Si<sub>28</sub>B<sub>6</sub>P<sub>4</sub>O<sub>75</sub> glass (a borophosphosilicate with Si, B and P in the atomic proportions 14:3:2), reaction B-O + H2S → B-SH + H-O of one molecule with one B-O bond, single typical bond, r = 1.38 Å, nearest neighbors 3 O for the attacked B and 1 B + 1 P for the leaving O, θ = 142° at that O, molecule alongside but not yet reacted; r2SCAN+rVV10 (remark: the glass is a bond-switching model); net Bader charge of the boron atom under attack: 2.43 e; net Bader charge on the departing O: -1.59 e; Bader charge on the S atom of the molecule: 0.09 e; q<sub>Bader</sub>(transferred H): -0.03 e
amorphous sp²-BN, reaction B-N + HBr → B-Br + H-N of one molecule with one B-N bond, bare site, one typical 1.44 Å bond, target B with 3 N neighbors, leaving N with 3 B neighbors, angles to the bond 110° and 119°; r2SCAN+rVV10 (remark: the glass is a bond-switching model); net Bader charge of the boron atom under attack: 2.26 e; net Bader charge on the departing N: -2.26 e